Task: estimate the r²SCAN+U result for ramsdellite-type titanium(IV) oxide.
Answer: magnetic moment 0.00 μB per atom

Q: What does r2SCAN give for orthorhombic HfPd in Pnma?
A: The magnetic moment is 0.00 μB per atom.

Task: estimate the r2SCAN result for trigonal CoRhAlGe₂ in P3m1.
Answer: magnetic moment 0.00 μB per atom

Task: estimate the r2SCAN result for tetragonal tetrapalladium sulfide (Pd₄S) in P4̄2₁c.
Answer: magnetic moment 0.00 μB per atom

Task: estimate the r²SCAN+rVV10 result for perovskite strontium metagermanate.
Answer: magnetic moment 0.00 μB per atom

Q: What does HSE06 give for zinc-blende manganese monoselenide in F4̄3m?
A: The magnetic moment is 0.00 μB per atom.

Task: estimate the r2SCAN result for monoclinic OsRh₃₁Ge₁₆ in Pm.
Answer: magnetic moment 0.00 μB per atom

Task: estimate the r2SCAN result for monoclinic MnPt₄ in P2/m.
Answer: magnetic moment 0.00 μB per atom

Task: estimate the r2SCAN result for orthorhombic SrMgGe in Pnma.
Answer: magnetic moment 0.00 μB per atom

Q: What does HSE06 give for triclinic Ca₃V₁₂O₂₉(BO₃) in P1 (remark: the magnetic order is undecided)?
A: The magnetic moment is 0.10 μB per atom.

Task: estimate the r²SCAN+rVV10 result for tetragonal Ti₆Re₂Os₃Hg₅ in P4̄m2.
Answer: magnetic moment 0.00 μB per atom

Task: estimate the r2SCAN result for Ga3F8 in I4/mmm.
Answer: magnetic moment 0.00 μB per atom

Task: estimate the r²SCAN+rVV10 result for orthorhombic Ba₂PdHO₂ in Immm.
Answer: magnetic moment 0.00 μB per atom

Task: estimate the PBEsol result for Cu2Zn2Ge in P-3m1.
Answer: magnetic moment 0.00 μB per atom

Task: estimate the r2SCAN result for tetragonal Ta₃W₅Pt in P4/nmm.
Answer: magnetic moment 0.00 μB per atom

Task: estimate the r2SCAN result for monoclinic La₃ThO₆I in C2/m.
Answer: magnetic moment 0.00 μB per atom

Task: estimate the r2SCAN result for monoclinic SrCaY₂Sc₄Si₄S₄ in P2₁/m.
Answer: magnetic moment 0.00 μB per atom

Q: What does r2SCAN give for LiBa2Sr4CuZnSc4O10Te4 in C222?
A: The magnetic moment is 0.00 μB per atom.

Task: estimate the r2SCAN result for hexagonal CoPt₂ in P6₃/mmc.
Answer: magnetic moment 0.00 μB per atom

Task: estimate the r2SCAN result for HfZrN2IBr in P21/m.
Answer: magnetic moment 0.00 μB per atom

Task: estimate the SCAN result for PbGaF7 in Imma.
Answer: magnetic moment 0.00 μB per atom

Task: estimate the r2SCAN result for monoclinic SrLaZnTaO₆ in P2₁.
Answer: magnetic moment 0.00 μB per atom

Q: What does r²SCAN+rVV10 give for trigonal CsNaLa₂Th₅Sb₈ in P3̄m1?
A: The magnetic moment is 0.00 μB per atom.

Task: estimate the r2SCAN result for orthorhombic Hf₄AsN₄Te in Pmma.
Answer: magnetic moment 0.00 μB per atom